First-principles data

ωB97M-V//PBE0-D3(BJ) gives the gas-phase reaction Zr(iPr)4 → ZrH(iPr)3 + propene (remark: not checked against measurements) an enthalpy of reaction at 298 K of 99.0 kJ/mol, a Gibbs free energy of reaction at 298 K and 1 bar of 57 kJ/mol, a Gibbs free energy of reaction at 500 K and 1 bar of 24 kJ/mol and a Gibbs free energy of reaction at 700 K and 1 bar of -9 kJ/mol. r2SCAN-D4//PBE0-D3(BJ) gives the gas-phase reaction In(NiPr2)3 → InH(NiPr2)2 + iPrN=CMe2 (remark: not checked against measurements) an enthalpy of reaction at 298 K of 59.3 kJ/mol. PW6B95-D3(BJ)//ωB97X-D3(BJ) predicts that the gas-phase reaction Al(CH3CH(CH3)O)(CH3)2 + SiF(OH)(OSiH3)2 → Al(OSiF(OSiH3)2)(CH3)2 + CH3CH(CH3)OH (second reactant: a molecular model of a silanol beside a fluoride; surface modeled: silica) (remark: not checked against measurements; the pair has a much lower bound form, so the molecule may stay on the site instead; the new group bends back onto the metal, which a surface may not allow) has a ΔH_rxn at 298 K of -37.5 kJ/mol. ωB97M-V//ωB97X-D3(BJ) gives the gas-phase oxidative addition Mo(CH2CHCH2)Cp(CO) + Si2H6 → Mo(CH2CHCH2)(SiH3)2Cp(CO) (remark: this method missed its lab check on transition metals' reaction enthalpies) a ΔH_rxn at 298 K of -157.4 kJ/mol, a molar Gibbs energy change on reaction at 100 °C and a pressure of 1 bar of -81.2 kJ/mol, a molar Gibbs energy change on reaction at 200 °C and a pressure of 1 bar of -60.5 kJ/mol, a molar Gibbs energy change on reaction at 300 °C and a pressure of 1 bar of -39.8 kJ/mol and a molar Gibbs energy change on reaction at 400 °C and a pressure of 1 bar of -19.3 kJ/mol. rev-vdW-DF2//PBE0-D3(BJ) predicts that the gas-phase reaction Ru(PhEt)(chd) → Ru(chd) + PhEt (PhEt: ethylbenzene, chd: 1,3-cyclohexadiene) (remark: not checked against measurements) has an enthalpy of reaction at 298 K of 308.1 kJ/mol. r2SCAN-D4//ωB97X-D3(BJ) predicts that the homogeneous gas-phase protolytic reaction between MoO2I2 and N2H4 producing MoO2(NH2NH)I and HI (remark: the same calculation in ωB97M-V missed its lab check on transition metals' reaction enthalpies) has a ΔH_rxn at 298 K of 14.5 kJ/mol. r2SCAN-D4//ωB97X-D3(BJ) predicts that the gas-phase protolysis Rh(cod)Cp + HCl → Rh(cod)Cl + CpH (cod: 1,5-cyclooctadiene) (remark: the same calculation in ωB97M-V missed its lab check on transition metals' reaction enthalpies) has a ΔH_rxn at 298 K of 73.4 kJ/mol. ωB97M-V//ωB97X-D3(BJ) gives the gas-phase ligand exchange NbBr5 + SiH3N(CH3)2 → Nb(N(CH3)2)Br4 + SiH3Br (remark: not checked against measurements) a ΔH_rxn at 298 K of -51.7 kJ/mol, a molar Gibbs energy change on reaction at 100 °C and a pressure of 1 bar of -51.8 kJ/mol, a molar Gibbs energy change on reaction at 200 °C and a pressure of 1 bar of -51.6 kJ/mol, a molar Gibbs energy change on reaction at 300 °C and a pressure of 1 bar of -51.4 kJ/mol and a molar Gibbs energy change on reaction at 400 °C and a pressure of 1 bar of -51.2 kJ/mol. r2SCAN-D4//PBE0-D3(BJ) predicts that the gas-phase reaction Sn(tBu)(NMe2)3 + NH3 → Sn(tBu)(NH2)(NMe2)2 + HNMe2 (remark: not checked against measurements) has an enthalpy of reaction at 298 K of -2.4 kJ/mol. r2SCAN-D4//PBE0-D3(BJ) gives the gas-phase reaction ZnEt2 + HF → ZnEtF + C2H6 (remark: not checked against measurements) an enthalpy of reaction at 298 K of -122.4 kJ/mol. PW6B95-D3(BJ)//ωB97X-D3(BJ) predicts that the reaction of Al(CH3)3 with SiH2Cl2 to form Al(SiHCl2)(CH3)2 and CH4 in the gas phase (remark: not checked against measurements) has a ΔH_rxn at 298 K of -13.8 kJ/mol. PW6B95-D3(BJ)//ωB97X-D3(BJ) gives the gas-phase reaction Al(CH3CH(CH3)O)(CH3)2 + Si(O)(OSiH3)2 → Al(OSi(CH3)(OSiH3)2)(CH3CH(CH3)O)(CH3) (second reactant: a molecular model of a silanone, which is an Si=O; surface modeled: silica) (remark: not checked against measurements; the new group bends back onto the metal, which a surface may not allow) a ΔH_rxn at 298 K of -375.2 kJ/mol. r2SCAN-D4//PBE0-D3(BJ) predicts that the gas-phase reaction In(dmap) + H2O → In(OH) + Hdmap (dmap: 1-dimethylamino-2-propoxo) (remark: not checked against measurements) has an enthalpy of reaction at 298 K of 38.6 kJ/mol. RPBE//PBE0-D3(BJ) predicts that the gas-phase reaction Hf(N(CH3)2)3Cp → Hf(N(CH3)2)3 + Cp (remark: not checked against measurements) has an enthalpy of reaction at 298 K of 317.4 kJ/mol. r2SCAN-D4//ωB97X-D3(BJ) predicts that the vapor-phase conversion of WF6 and AlCl3 into WClF5 and AlCl2F by exchange of ligands (remark: not checked against measurements) has a ΔH_rxn at 298 K of 13.9 kJ/mol. RPBE//PBE0-D3(BJ) predicts that the gas-phase reaction AlH2(hfac) → AlH(hfac) + H (hfac: hexafluoroacetylacetonate) (remark: not checked against measurements) has an enthalpy of reaction at 298 K of 261.3 kJ/mol.